Calculated properties

NiPt2F8 [No. 12] / r2SCAN+U / m*_DOS (electrons): 6.0 m₀ / effective density of states in the conduction band at 300 K: 3.7e+20 cm⁻³ / spacing of the two lowest conduction bands in the spin channel of the CBM: 0.10 eV / effective hole mass: 5.9 m₀ / hole DOS effective mass: 5.5 m₀ / effective density of states at the valence band edge at 300 K: 3.2e+20 cm⁻³
Ba2ScWO6 [No. 12] / r2SCAN+U / E(VB) − E(VB−1) in the spin channel of the valence-band maximum: 0.02 eV
NaAgCu2F8 [No. 82] / r2SCAN+U / magnetization M: 0.00 μB/atom
Ra2BiScO6 [No. 225] / r2SCAN meta-GGA / average Bader volume of Ra: 24.8 Å3 / average Bader volume of Bi: 12.1 Å3 / average Bader volume of Sc: 8.4 Å3 / average Bader volume of O: 13.7 Å3
LaPd6Al12 [No. 166] / r2SCAN meta-GGA / DOS at the Fermi level: 0.32 per eV per atom
La2PtAl6Si4 [No. 166] / r2SCAN meta-GGA / plasma frequency: 3.60 eV / Fermi-surface rms average of vF: 6.50 ×10⁵ m/s / λ × ρ0: 25.6 ×10⁻¹⁶ Ω m² / lowest free-carrier plasma energy: 1.99 eV / maximum Drude plasma frequency: 4.18 eV / ρλ product along the best axis: 19.3 ×10⁻¹⁶ Ω m²
C12H12Br2N8 [No. 15] / r2SCAN+rVV10 / hole eff. mass (14° from ab-plane normal): 1.5 m₀ / valence-band hole effective mass at an angle of 14° to a: 3.0 m₀ / b-axis hole effective mass: 4.3 m₀
Cu3Sn4O12 [Im-3] / r2SCAN meta-GGA / average QTAIM charge of Cu: 1.29 e / average QTAIM charge of Sn: 2.62 e / average QTAIM charge of O: -1.20 e
CsBaRhH6 [F-43m] / r2SCAN + spin-orbit coupling / valence-band spin-orbit splitting ΔSO: 0.17 eV / spin-orbit-induced spin splitting in the valence band: 0.00 meV / spin-orbit-induced spin splitting in the conduction band: 0.00 meV
BeGeAsP [Cc] / HSE06 hybrid DFT / calculated energy band gap: 1.39 eV
SrC18 [No. 189] / r2SCAN+rVV10 / atomic volume: 9.7 Å3/atom
CaCu6Sn2 [P4/mmm] / r2SCAN meta-GGA / ρλ product along the least favorable axis: 16.1 ×10⁻¹⁶ Ω m²
Ni3Zn2In [No. 123] / r2SCAN meta-GGA / DOS at the Fermi level: 0.55 per eV per atom
K2AgCl3F [No. 71] / r2SCAN+rVV10 / ε1 at 633 nm: 1.0 / imaginary relative permittivity (2nk) at 633 nm: 1.7
RuGa2Al6 [No. 189] / r2SCAN meta-GGA (remark: metallic, and in good metals electrons carry most of the heat) / PBEsol Wiedemann-Franz electronic thermal conductivity κel at 300 K: 47 W m⁻¹ K⁻¹ / bulk-to-shear modulus ratio: 1.81 / longitudinal wave velocity: 6.09 km s⁻¹ / shear wave velocity: 3.43 km s⁻¹ / average elastic wave velocity vm: 3.82 km s⁻¹ / TD: 453 K / κph,min: 1.1 W m⁻¹ K⁻¹
CrPd12Cu3 [P4/mmm] / r2SCAN meta-GGA / magnetization M: 0.00 μB/atom